Relaxed structures from a DFT study of SiH3N(CH3)2 adsorbed on Co/Si-terminated CoSi(100) precovered with 1.9 (Cp) per nm²

They can include metastable forms and reference structures, such as a clean host or a free molecule. Learned potentials proposed many of the starting structures, and made any amorphous part.

A slab (C17Co64H24NSi65), relaxed in rev-vdW-DF2 with the first 64 atoms held:
171
Lattice="12.4992 0 0 0 12.4992 0 0 0 27.5" pbc="T T F"
Co 0 2.219 6
Co 6.25 2.219 6
Co 3.125 5.344 6
Co 9.374 5.344 6
Co 0 8.469 6
Co 6.25 8.469 6
Co 3.125 11.594 6
Co 9.374 11.594 6
Si 0.983 0 6.055
Si 7.232 0 6.055
Si 4.107 3.125 6.055
Si 10.357 3.125 6.055
Si 0.983 6.25 6.055
Si 7.232 6.25 6.055
Si 4.107 9.374 6.055
Si 10.357 9.374 6.055
Si 4.687 0.58 6.874
Si 10.937 0.58 6.874
Co 2.468 1.562 6.929
Co 8.718 1.562 6.929
Si 1.562 3.704 6.874
Si 7.812 3.704 6.874
Co 5.593 4.687 6.929
Co 11.842 4.687 6.929
Si 4.687 6.829 6.874
Si 10.937 6.829 6.874
Co 2.468 7.812 6.929
Co 8.718 7.812 6.929
Si 1.562 9.954 6.874
Si 7.812 9.954 6.874
Co 5.593 10.937 6.929
Co 11.842 10.937 6.929
Co 4.687 2.468 8.21
Co 10.937 2.468 8.21
Co 1.562 5.593 8.21
Co 7.812 5.593 8.21
Co 4.687 8.718 8.21
Co 10.937 8.718 8.21
Co 1.562 11.842 8.21
Co 7.812 11.842 8.21
Si 0.58 1.562 8.264
Si 6.829 1.562 8.264
Si 3.704 4.687 8.264
Si 9.954 4.687 8.264
Si 0.58 7.812 8.264
Si 6.829 7.812 8.264
Si 3.704 10.937 8.264
Si 9.954 10.937 8.264
Co 5.344 0 9.138
Co 11.594 0 9.138
Si 3.125 0.983 9.084
Si 9.374 0.983 9.084
Co 2.219 3.125 9.138
Co 8.469 3.125 9.138
Si 0 4.107 9.084
Si 6.25 4.107 9.084
Co 5.344 6.25 9.138
Co 11.594 6.25 9.138
Si 3.125 7.232 9.084
Si 9.374 7.232 9.084
Co 2.219 9.374 9.138
Co 8.469 9.374 9.138
Si 0 10.357 9.084
Si 6.25 10.357 9.084
Co 0.014 2.213 10.416
Co 6.259 2.225 10.422
Co 3.137 5.342 10.418
Co 9.395 5.352 10.422
Co 0.009 8.48 10.421
Co 6.265 8.479 10.421
Co 3.144 11.598 10.417
Co 9.397 11.592 10.419
Si 0.983 0.007 10.492
Si 7.237 -0.001 10.483
Si 4.107 3.113 10.498
Si 10.356 3.112 10.483
Si 0.985 6.252 10.495
Si 7.236 6.257 10.484
Si 4.11 9.372 10.494
Si 10.357 9.371 10.505
Si 10.947 0.55 11.341
Si 4.701 0.553 11.35
Co 2.476 1.53 11.322
Co 8.721 1.523 11.317
Si 1.567 3.7 11.281
Si 7.818 3.689 11.283
Co 11.864 4.652 11.296
Si 4.692 6.816 11.311
Si 10.953 6.812 11.299
Co 2.478 7.782 11.305
Si 7.851 9.931 11.325
Si 1.565 9.954 11.278
Co 5.608 10.931 11.333
Co 5.588 4.685 11.351
Co 8.732 7.788 11.361
Co 11.845 10.932 11.354
Co 4.701 2.442 12.602
Co 10.954 2.451 12.57
Co 1.638 5.635 12.615
Co 7.855 5.591 12.568
Co 4.711 8.69 12.603
Co 10.958 8.69 12.615
Co 1.626 11.867 12.593
Co 7.874 11.854 12.585
Si 3.737 4.674 12.83
Si 9.983 4.668 12.846
Si 6.852 7.772 12.793
Si 3.744 10.938 12.824
Si 0.591 1.531 12.855
Si 6.835 1.514 12.859
Si 0.61 7.809 12.868
Si 9.969 10.894 12.865
Co 2.216 9.362 13.344
Co 2.195 3.108 13.355
Co 8.453 3.086 13.351
Si 0.093 4.032 13.423
Co 11.643 6.159 13.37
Si 6.358 10.262 13.419
Si 6.352 4.004 13.465
Co 5.418 6.126 13.534
Co 8.462 9.279 13.543
Si 0.116 10.282 13.46
Co 11.638 12.375 13.548
Si 3.161 0.969 13.601
Si 9.419 0.955 13.561
Si 9.492 7.095 13.573
Si 3.164 7.229 13.565
Co 5.416 12.335 13.559
H 5.894 6.797 14.787
C 8.154 8.302 15.439
C 4.46 12.086 15.408
C 10.704 12.333 15.45
Si 4.527 5.721 15.52
C 9.034 7.103 15.549
C 11.932 0.513 15.649
C 3.344 0.577 15.581
C 9.601 0.84 15.57
N 3.178 7.026 15.565
H 7.072 8.231 15.551
H 4.296 11.022 15.574
H 10.537 11.279 15.634
C 5.678 0.272 15.672
H 3.679 4.503 15.722
H 1.541 5.689 15.703
H 4.572 8.621 15.713
H 8.609 6.126 15.804
C 8.928 9.431 15.799
H 0.377 0.019 15.866
H 6.625 12.276 15.886
H 2.388 0.23 15.987
H 8.647 0.546 16.02
C 11.627 1.884 16.017
C 10.27 2.067 16.017
H 2.87 9.079 16.01
H 8.515 10.415 16.017
C 5.348 1.607 16.144
H 1.151 7.398 16.054
C 3.989 1.761 16.158
H 12.374 2.645 16.238
H 9.752 3.009 16.206
C 1.904 6.603 16.188
C 10.263 7.59 16.172
C 3.632 8.297 16.181
C 10.219 8.956 16.264
H 6.081 2.363 16.425
H 3.452 2.667 16.428
H 11.125 6.958 16.391
H 11.036 9.586 16.615
H 5.229 5.913 16.84
H 2.057 6.421 17.265
H 3.783 8.156 17.264

A slab (C17Co64H24NSi65), relaxed in rev-vdW-DF2 with the first 64 atoms held:
171
Lattice="12.4992 0 0 0 12.4992 0 0 0 27.5" pbc="T T F"
Co 0 2.219 6
Co 6.25 2.219 6
Co 3.125 5.344 6
Co 9.374 5.344 6
Co 0 8.469 6
Co 6.25 8.469 6
Co 3.125 11.594 6
Co 9.374 11.594 6
Si 0.983 0 6.055
Si 7.232 0 6.055
Si 4.107 3.125 6.055
Si 10.357 3.125 6.055
Si 0.983 6.25 6.055
Si 7.232 6.25 6.055
Si 4.107 9.374 6.055
Si 10.357 9.374 6.055
Si 4.687 0.58 6.874
Si 10.937 0.58 6.874
Co 2.468 1.562 6.929
Co 8.718 1.562 6.929
Si 1.562 3.704 6.874
Si 7.812 3.704 6.874
Co 5.593 4.687 6.929
Co 11.842 4.687 6.929
Si 4.687 6.829 6.874
Si 10.937 6.829 6.874
Co 2.468 7.812 6.929
Co 8.718 7.812 6.929
Si 1.562 9.954 6.874
Si 7.812 9.954 6.874
Co 5.593 10.937 6.929
Co 11.842 10.937 6.929
Co 4.687 2.468 8.21
Co 10.937 2.468 8.21
Co 1.562 5.593 8.21
Co 7.812 5.593 8.21
Co 4.687 8.718 8.21
Co 10.937 8.718 8.21
Co 1.562 11.842 8.21
Co 7.812 11.842 8.21
Si 0.58 1.562 8.264
Si 6.829 1.562 8.264
Si 3.704 4.687 8.264
Si 9.954 4.687 8.264
Si 0.58 7.812 8.264
Si 6.829 7.812 8.264
Si 3.704 10.937 8.264
Si 9.954 10.937 8.264
Co 5.344 0 9.138
Co 11.594 0 9.138
Si 3.125 0.983 9.084
Si 9.374 0.983 9.084
Co 2.219 3.125 9.138
Co 8.469 3.125 9.138
Si 0 4.107 9.084
Si 6.25 4.107 9.084
Co 5.344 6.25 9.138
Co 11.594 6.25 9.138
Si 3.125 7.232 9.084
Si 9.374 7.232 9.084
Co 2.219 9.374 9.138
Co 8.469 9.374 9.138
Si 0 10.357 9.084
Si 6.25 10.357 9.084
Co 0.011 2.222 10.421
Co 6.273 2.217 10.415
Co 9.386 5.345 10.423
Co 3.131 5.353 10.423
Co 0.019 8.47 10.417
Co 6.267 8.47 10.418
Co 3.136 11.599 10.423
Co 9.387 11.603 10.419
Si 4.109 3.131 10.479
Si 10.358 3.126 10.498
Si 0.981 6.243 10.505
Si 7.236 6.244 10.492
Si 4.107 9.38 10.486
Si 10.357 9.378 10.484
Si 0.979 12.494 10.495
Si 7.236 12.494 10.492
Si 4.702 0.562 11.277
Si 10.949 0.584 11.284
Co 2.455 1.56 11.334
Co 8.732 1.563 11.333
Si 1.572 3.69 11.316
Si 7.822 3.682 11.342
Co 11.857 4.646 11.322
Co 5.607 4.655 11.308
Si 4.697 6.822 11.283
Si 10.942 6.82 11.276
Co 8.725 7.812 11.326
Si 1.575 9.926 11.343
Si 7.82 9.935 11.335
Co 5.604 10.898 11.32
Co 11.847 10.9 11.315
Co 2.469 7.805 11.35
Co 4.737 2.474 12.557
Co 11.007 2.507 12.63
Co 1.58 5.559 12.627
Co 7.83 5.576 12.597
Co 4.735 8.73 12.58
Co 10.998 8.737 12.587
Co 1.57 11.817 12.588
Co 7.824 11.824 12.593
Si 6.844 1.553 12.821
Si 3.729 4.681 12.805
Si 0.607 7.8 12.84
Si 6.856 7.813 12.833
Si 3.714 10.882 12.85
Si 9.967 10.894 12.829
Si 0.626 1.553 12.912
Si 9.957 4.636 12.853
Co 11.565 6.22 13.346
Co 11.57 12.476 13.35
Si 3.22 0.853 13.409
Si 9.465 0.887 13.428
Co 5.334 6.217 13.36
Si 9.466 7.145 13.421
Co 5.327 12.457 13.362
Co 2.333 3 13.537
Si 3.234 7.152 13.461
Co 8.474 2.99 13.579
Si 0.062 4.071 13.574
Si 6.29 4.075 13.585
Co 2.264 9.242 13.567
Co 8.513 9.259 13.553
Si 0.028 10.325 13.566
Si 6.295 10.308 13.609
H 3.286 2.914 14.711
C 8.002 10.002 15.431
C 7.902 3.655 15.473
C 1.319 9.139 15.465
Si 1.793 3.368 15.638
C 6.402 3.801 15.577
N 0.032 4.019 15.572
C 6.495 10.008 15.582
C 0.174 10.103 15.571
H 8.596 10.902 15.589
H 11.596 2.123 15.698
C 8.212 2.282 15.686
H 8.565 4.495 15.685
H 0.667 6.029 15.734
H 1.196 8.08 15.684
C 8.461 8.676 15.666
C 2.515 9.877 15.671
H 11.389 5.789 15.844
H 3.486 9.44 15.889
C 6.969 1.589 16.008
H 9.181 1.908 16.011
C 5.931 2.476 15.993
H 10.534 3.523 16.011
H 9.484 8.435 15.961
C 6.178 8.641 16.032
H 11.713 9.767 15.978
C 2.147 11.233 16.037
C 0.784 11.353 16.039
H 5.991 4.685 16.082
C 12.377 5.38 16.134
C 7.303 7.873 16.056
H 6.034 10.84 16.132
H 6.898 0.523 16.221
H 4.885 2.228 16.173
C 11.538 3.111 16.178
H 5.17 8.276 16.229
H 0.225 12.272 16.225
H 7.342 6.809 16.289
H 2.858 12.031 16.253
H 2.476 4.464 16.408
H 1.652 2.218 16.596
H 12.453 5.351 17.234
H 11.724 3.013 17.26

A slab (C17Co64H24NSi65), relaxed in rev-vdW-DF2 with the first 64 atoms held:
171
Lattice="12.4992 0 0 0 12.4992 0 0 0 27.5" pbc="T T F"
Co 0 2.219 6
Co 6.25 2.219 6
Co 3.125 5.344 6
Co 9.374 5.344 6
Co 0 8.469 6
Co 6.25 8.469 6
Co 3.125 11.594 6
Co 9.374 11.594 6
Si 0.983 0 6.055
Si 7.232 0 6.055
Si 4.107 3.125 6.055
Si 10.357 3.125 6.055
Si 0.983 6.25 6.055
Si 7.232 6.25 6.055
Si 4.107 9.374 6.055
Si 10.357 9.374 6.055
Si 4.687 0.58 6.874
Si 10.937 0.58 6.874
Co 2.468 1.562 6.929
Co 8.718 1.562 6.929
Si 1.562 3.704 6.874
Si 7.812 3.704 6.874
Co 5.593 4.687 6.929
Co 11.842 4.687 6.929
Si 4.687 6.829 6.874
Si 10.937 6.829 6.874
Co 2.468 7.812 6.929
Co 8.718 7.812 6.929
Si 1.562 9.954 6.874
Si 7.812 9.954 6.874
Co 5.593 10.937 6.929
Co 11.842 10.937 6.929
Co 4.687 2.468 8.21
Co 10.937 2.468 8.21
Co 1.562 5.593 8.21
Co 7.812 5.593 8.21
Co 4.687 8.718 8.21
Co 10.937 8.718 8.21
Co 1.562 11.842 8.21
Co 7.812 11.842 8.21
Si 0.58 1.562 8.264
Si 6.829 1.562 8.264
Si 3.704 4.687 8.264
Si 9.954 4.687 8.264
Si 0.58 7.812 8.264
Si 6.829 7.812 8.264
Si 3.704 10.937 8.264
Si 9.954 10.937 8.264
Co 5.344 0 9.138
Co 11.594 0 9.138
Si 3.125 0.983 9.084
Si 9.374 0.983 9.084
Co 2.219 3.125 9.138
Co 8.469 3.125 9.138
Si 0 4.107 9.084
Si 6.25 4.107 9.084
Co 5.344 6.25 9.138
Co 11.594 6.25 9.138
Si 3.125 7.232 9.084
Si 9.374 7.232 9.084
Co 2.219 9.374 9.138
Co 8.469 9.374 9.138
Si 0 10.357 9.084
Si 6.25 10.357 9.084
Co 0.011 2.211 10.416
Co 6.259 2.228 10.424
Co 3.137 5.342 10.418
Co 9.387 5.35 10.425
Co 0.014 8.479 10.416
Co 6.269 8.48 10.425
Co 3.146 11.597 10.416
Co 9.396 11.595 10.419
Si 0.984 0.007 10.489
Si 7.235 0.004 10.48
Si 4.107 3.113 10.499
Si 10.352 3.111 10.487
Si 0.982 6.252 10.493
Si 7.235 6.264 10.497
Si 4.113 9.369 10.498
Si 10.359 9.371 10.498
Si 10.949 0.552 11.341
Co 2.474 1.529 11.322
Co 8.718 1.529 11.317
Si 1.564 3.697 11.279
Si 7.815 3.697 11.287
Co 11.859 4.649 11.293
Si 4.697 6.817 11.311
Si 10.942 6.811 11.298
Co 2.483 7.78 11.302
Si 7.85 9.931 11.318
Si 1.57 9.952 11.274
Co 5.605 10.929 11.334
Co 11.851 10.933 11.346
Si 4.702 0.55 11.352
Co 5.587 4.686 11.352
Co 8.733 7.792 11.358
Co 4.698 2.438 12.604
Co 10.947 2.444 12.578
Co 1.627 5.63 12.606
Co 7.855 5.603 12.594
Co 4.722 8.684 12.61
Co 10.968 8.694 12.596
Co 1.627 11.867 12.589
Co 7.864 11.857 12.576
Si 3.729 4.667 12.827
Si 3.747 10.936 12.826
Si 9.96 10.922 12.812
Si 0.584 1.52 12.863
Si 6.832 1.515 12.866
Si 9.982 4.67 12.852
Si 0.61 7.81 12.862
Si 6.873 7.772 12.866
Co 2.223 9.357 13.338
Co 2.186 3.105 13.355
Co 8.445 3.094 13.355
Si 0.084 4.029 13.417
Co 11.636 6.166 13.359
Si 0.129 10.277 13.447
Si 6.371 10.252 13.421
Si 6.342 4.01 13.467
Co 5.397 6.13 13.537
Co 8.498 9.293 13.534
Si 3.154 0.966 13.598
Si 9.4 0.957 13.565
Si 9.483 7.113 13.604
Si 3.154 7.216 13.554
Co 5.421 12.325 13.568
Co 11.632 12.352 13.562
H 5.884 6.826 14.773
C 9.455 8.797 15.401
H 10.409 9.319 15.394
C 4.45 12.08 15.408
Si 4.507 5.746 15.523
N 3.117 7.011 15.549
C 10.665 12.274 15.455
C 3.329 0.566 15.574
C 9.578 0.801 15.567
C 9.387 7.31 15.599
H 4.291 11.016 15.58
C 5.664 0.274 15.675
C 11.903 0.437 15.663
H 3.697 4.507 15.748
H 1.536 5.608 15.676
H 4.432 8.667 15.69
H 10.475 11.227 15.677
C 8.202 9.345 15.762
H 6.612 12.284 15.9
H 0.338 12.427 15.896
H 2.37 0.216 15.973
H 8.618 0.522 16.015
C 11.617 1.813 16.029
C 10.264 2.018 16.022
H 10.259 6.796 16.026
H 1.066 7.301 16.006
H 2.712 9.047 15.989
H 8.029 10.4 15.974
C 5.324 1.608 16.142
C 3.966 1.754 16.152
H 12.376 2.564 16.248
H 9.761 2.97 16.201
C 1.852 6.541 16.157
C 8.079 7.083 16.216
C 3.51 8.302 16.163
C 7.39 8.26 16.296
H 6.053 2.369 16.423
H 3.422 2.66 16.416
H 7.698 6.099 16.488
H 6.376 8.378 16.675
H 5.188 5.983 16.847
H 1.999 6.375 17.238
H 3.665 8.174 17.247

A slab (C17Co64H24NSi65), relaxed in rev-vdW-DF2 with the first 64 atoms held:
171
Lattice="12.4992 0 0 0 12.4992 0 0 0 27.5" pbc="T T F"
Co 0 2.219 6
Co 6.25 2.219 6
Co 3.125 5.344 6
Co 9.374 5.344 6
Co 0 8.469 6
Co 6.25 8.469 6
Co 3.125 11.594 6
Co 9.374 11.594 6
Si 0.983 0 6.055
Si 7.232 0 6.055
Si 4.107 3.125 6.055
Si 10.357 3.125 6.055
Si 0.983 6.25 6.055
Si 7.232 6.25 6.055
Si 4.107 9.374 6.055
Si 10.357 9.374 6.055
Si 4.687 0.58 6.874
Si 10.937 0.58 6.874
Co 2.468 1.562 6.929
Co 8.718 1.562 6.929
Si 1.562 3.704 6.874
Si 7.812 3.704 6.874
Co 5.593 4.687 6.929
Co 11.842 4.687 6.929
Si 4.687 6.829 6.874
Si 10.937 6.829 6.874
Co 2.468 7.812 6.929
Co 8.718 7.812 6.929
Si 1.562 9.954 6.874
Si 7.812 9.954 6.874
Co 5.593 10.937 6.929
Co 11.842 10.937 6.929
Co 4.687 2.468 8.21
Co 10.937 2.468 8.21
Co 1.562 5.593 8.21
Co 7.812 5.593 8.21
Co 4.687 8.718 8.21
Co 10.937 8.718 8.21
Co 1.562 11.842 8.21
Co 7.812 11.842 8.21
Si 0.58 1.562 8.264
Si 6.829 1.562 8.264
Si 3.704 4.687 8.264
Si 9.954 4.687 8.264
Si 0.58 7.812 8.264
Si 6.829 7.812 8.264
Si 3.704 10.937 8.264
Si 9.954 10.937 8.264
Co 5.344 0 9.138
Co 11.594 0 9.138
Si 3.125 0.983 9.084
Si 9.374 0.983 9.084
Co 2.219 3.125 9.138
Co 8.469 3.125 9.138
Si 0 4.107 9.084
Si 6.25 4.107 9.084
Co 5.344 6.25 9.138
Co 11.594 6.25 9.138
Si 3.125 7.232 9.084
Si 9.374 7.232 9.084
Co 2.219 9.374 9.138
Co 8.469 9.374 9.138
Si 0 10.357 9.084
Si 6.25 10.357 9.084
Co 0.012 2.223 10.422
Co 6.26 2.212 10.418
Co 3.137 5.34 10.422
Co 9.385 5.346 10.417
Co 0.017 8.479 10.42
Co 6.261 8.477 10.425
Co 3.145 11.597 10.42
Co 9.401 11.6 10.42
Si 0.985 0.002 10.492
Si 7.237 0.009 10.487
Si 4.106 3.112 10.492
Si 10.355 3.115 10.492
Si 7.231 6.25 10.494
Si 0.981 6.255 10.486
Si 4.112 9.376 10.495
Si 10.363 9.37 10.491
Si 4.703 0.552 11.347
Si 10.955 0.554 11.35
Co 2.473 1.524 11.323
Co 8.724 1.535 11.32
Si 1.568 3.697 11.284
Si 7.805 3.702 11.282
Co 5.603 4.663 11.302
Co 11.842 4.677 11.333
Si 4.692 6.82 11.305
Si 10.952 6.803 11.34
Co 2.485 7.779 11.301
Co 8.728 7.775 11.317
Si 1.579 9.937 11.297
Si 7.832 9.952 11.279
Co 5.612 10.932 11.337
Co 11.861 10.93 11.346
Co 4.701 2.447 12.588
Co 10.948 2.447 12.589
Co 1.61 5.62 12.592
Co 7.861 5.625 12.609
Co 4.735 8.734 12.613
Co 10.958 8.695 12.581
Co 1.628 11.849 12.599
Co 7.885 11.875 12.59
Si 9.974 4.677 12.82
Si 6.864 7.793 12.849
Si 3.733 10.927 12.828
Si 9.997 10.935 12.834
Si 0.587 1.518 12.86
Si 6.832 1.527 12.854
Si 3.739 4.666 12.855
Si 0.593 7.771 12.865
Co 8.481 9.347 13.343
Co 2.2 3.1 13.353
Co 8.434 3.111 13.351
Si 0.099 4.01 13.441
Si 6.327 4.054 13.445
Co 5.337 6.194 13.409
Co 2.226 9.305 13.39
Si 6.396 10.275 13.44
Co 11.644 6.109 13.541
Si 3.218 7.189 13.463
Si 0.12 10.25 13.46
Si 3.166 0.965 13.588
Si 9.41 0.975 13.585
Si 9.426 7.199 13.579
Co 5.411 12.332 13.556
Co 11.661 12.348 13.563
C 10.711 5.969 15.436
C 4.436 12.165 15.436
C 10.701 12.199 15.446
C 3.385 0.731 15.57
C 9.588 0.699 15.576
H 10.58 4.905 15.627
C 11.915 6.696 15.643
C 9.575 6.939 15.577
H 4.21 11.114 15.611
H 10.541 11.138 15.632
C 5.698 0.277 15.661
C 11.92 0.393 15.669
H 0.388 6.246 15.829
H 6.61 12.228 15.893
H 0.37 12.406 15.89
H 8.631 0.381 16.002
H 2.429 0.474 16.04
C 5.464 1.658 16.046
C 4.123 1.916 16.036
H 8.613 6.599 15.976
C 11.56 8.043 16.05
C 11.597 1.753 16.067
C 10.239 1.918 16.073
C 10.197 8.171 16.071
H 3.663 2.887 16.209
H 6.251 2.381 16.267
H 12.332 2.522 16.306
H 9.704 2.842 16.297
H 2.078 4.614 16.336
H 12.282 8.824 16.29
H 9.637 9.078 16.304
C 2.311 5.047 17.336
H 2.119 6.129 17.288
H 3.396 4.91 17.505
H 1.642 2.389 17.798
H 11.339 4.657 18.167
N 1.553 4.441 18.415
C 1.886 3.047 18.657
H 2.968 2.938 18.854
H 0.136 6.57 18.89
Si 0.044 5.084 18.962
H 1.34 2.67 19.534
H 12.333 4.607 20.359

A slab (C17Co64H24NSi65), relaxed in rev-vdW-DF2 with the first 64 atoms held:
171
Lattice="12.4992 0 0 0 12.4992 0 0 0 27.5" pbc="T T F"
Co 0 2.219 6
Co 6.25 2.219 6
Co 3.125 5.344 6
Co 9.374 5.344 6
Co 0 8.469 6
Co 6.25 8.469 6
Co 3.125 11.594 6
Co 9.374 11.594 6
Si 0.983 0 6.055
Si 7.232 0 6.055
Si 4.107 3.125 6.055
Si 10.357 3.125 6.055
Si 0.983 6.25 6.055
Si 7.232 6.25 6.055
Si 4.107 9.374 6.055
Si 10.357 9.374 6.055
Si 4.687 0.58 6.874
Si 10.937 0.58 6.874
Co 2.468 1.562 6.929
Co 8.718 1.562 6.929
Si 1.562 3.704 6.874
Si 7.812 3.704 6.874
Co 5.593 4.687 6.929
Co 11.842 4.687 6.929
Si 4.687 6.829 6.874
Si 10.937 6.829 6.874
Co 2.468 7.812 6.929
Co 8.718 7.812 6.929
Si 1.562 9.954 6.874
Si 7.812 9.954 6.874
Co 5.593 10.937 6.929
Co 11.842 10.937 6.929
Co 4.687 2.468 8.21
Co 10.937 2.468 8.21
Co 1.562 5.593 8.21
Co 7.812 5.593 8.21
Co 4.687 8.718 8.21
Co 10.937 8.718 8.21
Co 1.562 11.842 8.21
Co 7.812 11.842 8.21
Si 0.58 1.562 8.264
Si 6.829 1.562 8.264
Si 3.704 4.687 8.264
Si 9.954 4.687 8.264
Si 0.58 7.812 8.264
Si 6.829 7.812 8.264
Si 3.704 10.937 8.264
Si 9.954 10.937 8.264
Co 5.344 0 9.138
Co 11.594 0 9.138
Si 3.125 0.983 9.084
Si 9.374 0.983 9.084
Co 2.219 3.125 9.138
Co 8.469 3.125 9.138
Si 0 4.107 9.084
Si 6.25 4.107 9.084
Co 5.344 6.25 9.138
Co 11.594 6.25 9.138
Si 3.125 7.232 9.084
Si 9.374 7.232 9.084
Co 2.219 9.374 9.138
Co 8.469 9.374 9.138
Si 0 10.357 9.084
Si 6.25 10.357 9.084
Co 0.011 2.222 10.421
Co 6.261 2.218 10.42
Co 3.14 5.34 10.424
Co 9.389 5.346 10.415
Co 0.015 8.477 10.419
Co 6.261 8.477 10.426
Co 3.145 11.596 10.419
Co 9.398 11.598 10.419
Si 0.984 0.001 10.49
Si 7.235 0.008 10.489
Si 4.107 3.115 10.495
Si 10.356 3.115 10.492
Si 0.98 6.253 10.485
Si 7.234 6.252 10.492
Si 4.112 9.377 10.495
Si 10.361 9.368 10.492
Si 4.702 0.553 11.346
Si 10.953 0.552 11.349
Co 2.473 1.523 11.321
Co 8.723 1.532 11.32
Si 1.569 3.696 11.282
Si 7.813 3.703 11.279
Co 5.603 4.674 11.317
Co 11.843 4.676 11.334
Si 4.698 6.822 11.311
Si 10.953 6.8 11.343
Co 2.482 7.78 11.293
Co 8.729 7.775 11.316
Si 1.576 9.936 11.295
Si 7.828 9.951 11.281
Co 5.609 10.934 11.343
Co 11.858 10.928 11.345
Co 4.699 2.447 12.591
Co 10.947 2.443 12.589
Co 1.611 5.618 12.592
Co 7.869 5.624 12.605
Co 4.732 8.731 12.615
Co 10.957 8.692 12.583
Co 1.624 11.845 12.595
Co 7.881 11.873 12.593
Si 9.978 4.677 12.829
Si 6.86 7.786 12.846
Si 3.732 10.924 12.831
Si 9.993 10.93 12.832
Si 0.583 1.512 12.857
Si 6.834 1.525 12.858
Si 3.735 4.66 12.858
Si 0.591 7.77 12.869
Co 2.198 3.094 13.349
Co 8.439 3.109 13.348
Co 8.471 9.346 13.347
Si 0.1 4.003 13.44
Si 6.337 4.039 13.434
Co 5.337 6.177 13.45
Si 3.2 7.194 13.437
Co 2.223 9.306 13.39
Si 6.387 10.28 13.449
Co 11.653 6.101 13.55
Si 0.118 10.245 13.458
Si 3.16 0.958 13.579
Si 9.409 0.973 13.584
Si 9.431 7.202 13.583
Co 5.399 12.347 13.561
Co 11.658 12.341 13.563
H 5.606 6.155 15.348
C 10.725 5.955 15.449
C 4.419 12.187 15.443
C 10.687 12.181 15.438
C 3.334 0.718 15.57
C 9.586 0.693 15.574
H 10.574 4.891 15.629
C 9.606 6.946 15.578
H 4.225 11.129 15.621
H 10.514 11.121 15.617
C 5.657 0.344 15.67
C 11.915 0.358 15.671
C 11.941 6.657 15.67
H 0.405 6.189 15.872
H 6.589 12.328 15.9
H 0.356 12.355 15.895
H 2.373 0.43 16.008
H 8.626 0.382 15.999
H 8.643 6.624 15.986
C 5.374 1.715 16.059
C 11.608 1.718 16.079
C 4.022 1.924 16.052
C 10.252 1.9 16.081
C 11.607 8.013 16.069
C 10.247 8.168 16.075
H 3.523 2.877 16.238
H 6.132 2.463 16.284
H 12.356 2.473 16.326
H 9.728 2.831 16.302
H 12.341 8.782 16.31
H 9.703 9.088 16.295
C 5.388 6.542 16.403
H 4.372 6.958 16.394
H 7.273 4.651 16.513
H 6.112 7.365 16.561
N 5.52 5.473 17.351
C 6.877 4.97 17.497
H 2.965 5.251 17.826
H 7.567 5.736 17.904
H 6.895 4.101 18.17
Si 4.282 5.151 18.524
H 4.517 3.779 19.055
H 4.262 6.11 19.677
